LDA predicts that orthorhombic ScTiAu2 [Pmma] has a net spin moment of 0.0 μB per atom.
PBEsol+SOC gives 1T-VS2 (+3.38% shear deformation between [11-20] and [0001]) a net spin moment of 0.2 μB per atom.
LDA gives L12 CrPd3 (uniaxial strain ε = -0.5% along [001]) a net spin moment of 0.0 μB per atom.
rVV10 predicts that VTe2 [P-3m1] (+2.4% shear strain between [1-100] and [0001]) has a net spin moment of 0.4 μB per atom.
PBEsol gives tetragonal Zr5VAu2 [P-4m2] (remark: not the ground state) a net spin moment of 0.1 μB per atom.
PBEsol predicts that tetragonal MnFe2Co3 [P4/mmm] (-1.2% equibiaxial strain in (110)) has a net spin moment of 2.2 μB per atom.
AM05 gives monoclinic LaRuCo2 [C2/m] a net spin moment of 0.6 μB per atom.
r²SCAN+SOC predicts that L12 Fe3Ga [Pm-3m] (+2% equibiaxial strain in (001)) has a net spin moment of 1.8 μB per atom.
OFR2 predicts that tetragonal AgNi2VS4 [P-42m] (uniaxial strain ε = -1.2% along [110]) has a net spin moment of 0.2 μB per atom.
r²SCAN+rVV10 gives cubic VF3 [Pm-3m] a net spin moment of 0.5 μB per atom.
PBEsol gives tetragonal BaVNiAs2 [I-4m2] a net spin moment of 0.2 μB per atom.
r²SCAN+SOC predicts that hexagonal RuAg3 [P-6m2] (remark: doubtful) has a net spin moment of 0.3 μB per atom.
PBEsol+SOC predicts that VPdSb [F-43m] (at 2.5 GPa) has a net spin moment of 0.7 μB per atom.
PBEsol predicts that orthorhombic Ti3VW2Rh3Ga3 [Imm2] (remark: not the ground state) has a net spin moment of 0.3 μB per atom.
PBEsol gives LiLa2FeO6 [R-3] (remark: not the ground state) a net spin moment of 0.3 μB per atom.
r²SCAN+rVV10 gives Ni3In [Pm-3m] (+2% uniaxial strain along [110], other dimensions held) a net spin moment of 0.2 μB per atom.
r²SCAN+D3(BJ) predicts that Rb2VF4 [I4/mmm] has a net spin moment of 0.0 μB per atom.
HSE06 gives SrEuPt2Ge6 [Amm2] a net spin moment of 0.7 μB per atom.
PBEsol predicts that hexagonal RbVI3 [P63/mmc] (remark: not the ground state) has a net spin moment of 0.6 μB per atom.
HSE06 gives L12 MnNi3 [Pm-3m] (uniaxial strain ε = +1% along [001]) a net spin moment of 1.5 μB per atom. Experiment gives unstrained MnNi3 (Cu3Au type (L1_2), Pm-3m) a saturation moment per atom of 1.02 μB.
PBEsol gives tetragonal MnIr2Ga [P4/mmm] a net spin moment of 1.0 μB per atom.
r²SCAN+rVV10 gives orthorhombic Co2MnNiB2 [Fmm2] (+0.75% shear deformation between [001] and [100]) a net spin moment of 1.1 μB per atom.
OFR2 gives orthorhombic TiCoIrAl [Pmmm] (in the TiCoNiAl lattice) a net spin moment of 0.2 μB per atom.
LDA gives HfVO4 [I41md] a net spin moment of 0.2 μB per atom.